Simulation summary

| crystal | space group | system | functional | remark | result |
|---|---|---|---|---|---|
| Ga6P5As | P3m1 | +1% biaxial strain in the (0001) plane | PET-OMAD-S (machine-learned potential) | - | strain energy per atom 2.219 meV per atom; mean in-plane stress σ∥ (positive = tensile) 1.718 GPa |
| W7Mo | C2/m | -2.4% (001) biaxial strain | r2SCAN meta-GGA | doubtful | strain energy per atom 33.78 meV per atom |
| Y3TiO6 | P-62m | (0001) in-plane biaxial strain of +2%, no out-of-plane cell relaxation | r2SCAN meta-GGA | doubtful | strain energy per atom 8.737 meV per atom |
| zinc-blende InSb | F-43m | +1% biaxial strain in the (111) plane | PBE+D4 | - | strain energy per atom 1.753 meV per atom; mean in-plane stress σ∥ (positive = tensile) 0.811 GPa |
| WZ GaAs | - | (0001) in-plane biaxial strain of +2.4%, no out-of-plane cell relaxation | PET-OMat-S+D3(BJ) (machine-learned potential) | - | strain energy per atom 13.36 meV per atom; mean in-plane stress σ∥ (positive = tensile) 3.611 GPa |
| C | - | nanosheet, -1.5% uniaxial strain along the shortest lattice vector | GFN1-xTB (tight binding) | - | strain energy per atom 6.522 meV per atom; uniaxial stress as force per unit width (positive for tension) -5.378 N/m |
| GeBi2Te4 | R-3m | -3% biaxial strain in the (0001) plane, other dimensions held | GFN1-xTB (tight binding) | - | strain energy per atom 25.98 meV per atom; mean in-plane stress σ∥ (positive = tensile) -5.396 GPa |
| Mg2ZnO3 | P-3m1 | (0001) in-plane biaxial strain of +2.4%, no out-of-plane cell relaxation | rigid-ion Morse (force field) | - | strain energy per atom 13.32 meV per atom; mean in-plane stress σ∥ (positive = tensile) 8.953 GPa |
| SnSi4Ge11 | Pm | (010) in-plane biaxial strain of +2%, no out-of-plane cell relaxation | GGA-PBE | - | strain energy per atom 9.045 meV per atom; mean in-plane stress σ∥ (positive = tensile) 2.907 GPa |
| TiTaCo6 | P4/mmm | +2.25% shear strain between [110] and [001] | PET-OMat-S (machine-learned potential) | - | strain energy per atom 2.958 meV per atom; σ_shear 3.563 GPa |
| brookite TiO2 | Pbca | -0.5% biaxial strain in the (001) plane | SevenNet-0 (machine-learned potential) | - | strain energy per atom 0.476 meV per atom; mean in-plane stress σ∥ (positive = tensile) -1.389 GPa |
| Na2HCl | R-3m | +1% biaxial strain in the (10-10) plane | PET-OMat-S+D3(BJ) (machine-learned potential) | - | strain energy per atom 0.558 meV per atom; mean in-plane stress σ∥ (positive = tensile) 0.479 GPa |
| KCu2TaSe4 | Ama2 | +2% biaxial strain in the (010) plane, other dimensions held | r2SCAN meta-GGA | - | strain energy per atom 3.488 meV per atom; mean in-plane stress σ∥ (positive = tensile) 1.139 GPa |
| SnSiO4 | C2221 | uniaxial [100] strain of +2.4% | SevenNet-l3i5 (machine-learned potential) | - | strain energy per atom 0.515 meV per atom; uniaxial stress (tension positive) 0.392 GPa |
| trigonal Se | - | (0001) in-plane biaxial strain of +1%, no out-of-plane cell relaxation | PBE+D3 | - | strain energy per atom 0.431 meV per atom; mean in-plane stress σ∥ (positive = tensile) 0.270 GPa |
| tetragonal YC2 | - | +1% (100) biaxial strain | MACE-MPA-0 (machine-learned potential) | - | strain energy per atom 2.669 meV per atom; mean in-plane stress σ∥ (positive = tensile) 2.995 GPa |